According to PET-OMAD-S (machine-learned potential), LaIrGe3 [I4mm] has a ΔEf of -0.75 eV/atom.
At the GGA-PBEsol level, a substitutional sulfur impurity at the nitrogen site (S_N) (site 4 of 4) in YSc2N3 [P2/m] (sublattice concentration 1/12) shows a computed E_gap (HOMO-LUMO) of 0.000 eV.
At the PET-MAD-S 1.6+D3(BJ) (machine-learned potential) level, ZrPtS2Se2 [Pm] shows a Voigt–Reuss–Hill shear modulus of 21.08 GPa, an E_Hill of 52.83 GPa and a VRH Poisson's ratio of 0.253.
At the GGA-PBE level, the (100) surface of Sb2POCl [P4/nmm] (5.8 Å film) shows a density of states N(E) averaged over approximately EF ± 0.2 eV of 0.188 states/eV per atom.
According to optB88-vdW, a neutral Ba vacancy in Ba [Im-3m] (32-atom cell, from the pure elements) (remark: doubtful: it includes the strain energy of another functional's geometry) has a defect formation enthalpy ΔHf of 1.08 eV.
At the PBE0 level, Si substituting for Al (next to 2 P and 2 Sb) in Al3PSb2 [Imm2] (6.67% Si) shows a computed E_gap (HOMO-LUMO) of 1.050 eV, a cell spin magnetic moment of 1 μB and a maximum site-projected spin moment of 0.107 μB.
At the GGA-PBE level, La2NiS4(100) [I4/mmm] (4.7-Å-thick slab) shows a computed energy band gap of 0.00 eV.
According to GGA-PBE, the neutral tantalum vacancy (V_Ta) (4-fold site) in Ta5Ge3 [Fmmm] (32-atom supercell) has a density of states N(E) averaged over approximately EF ± 0.4 eV of 0.393 states/eV per atom.
According to PET-OMat-S (machine-learned potential), Ga3AsSb2(100) [I-4m2] (10.6-Å-thick slab) has a γ_surf of 0.45 J/m².
At the PET-OMat-S (machine-learned potential) level, a neutral Si-on-Mg antisite in MgSiO3 [R3c] (40-atom cell, from the pure elements) shows a defect formation enthalpy ΔHf of 5.50 eV.
According to SevenNet-0 (machine-learned potential), SiSn(11-20) [P3m1] (H-terminated 8.5 Å slab) has an excess energy per unit surface area vs. the bulk and free H2 molecules of 0.063 J/m².
According to HSE06, an ultrathin sheet of BiSbTe3 has an electron affinity χ of 4.44 eV.